First-principles data

Formula; Space group; Theory; Mean atomic volume [Å3/atom]
CdThBr6; R-3; r²SCAN+rVV10; 32.4